{"formula": "free-standing (-111) slab of monoclinic (P21/c) Hf0.5Zr0.5O2 with 6 cation layers", "case": "Hf and Zr in alternate planes, bare, 2 Sm on Hf sites and 1 O vacancy per 44 Å² cell, dopants in the second cation layer", "xc": "r2SCAN+rVV10", "remark": "not checked against measurements; includes a move of the O vacancy to the surface", "E_sol(Sm), bixbyite Sm2O3 consumed, monoclinic HfO2 released [eV per Sm]": 0.259, "change in E_vac(dopant side) − E_vac(far side) due to doping [eV]": -0.24}
{"formula": "a free-standing (101) film of 6 cation layers cut from anatase (I41/amd) TiO2", "case": "2×1 cell, bare, doped with 2 Sm for Ti and 1 O vacancy per 39 Å² cell, dopants in the middle layers", "xc": "LDA on r2SCAN+rVV10 geometries", "remark": "not checked against measurements", "solution energy (taking up bixbyite Sm2O3 and giving off rutile TiO2) [eV per Sm]": 0.989, "vacuum-level step change abs(ΔE_vac(doped) − ΔE_vac(undoped)) [eV]": 0.31}
{"formula": "free-standing (-111) slab of monoclinic (P21/c) ZrO2 with 6 cation layers", "case": "no surface passivation, Sm incorporated on Zr sites of the second cation layer from the top, 2 per 44 Å² cell along with 1 oxygen vacancy", "xc": "r2SCAN on r2SCAN+rVV10 geometries", "remark": "not checked against measurements; includes a move of the O vacancy to the surface", "E_sol(Sm), bixbyite Sm2O3 consumed, monoclinic ZrO2 released [eV per Sm]": 0.258, "change in E_vac(dopant side) − E_vac(far side) due to doping [eV]": -0.26}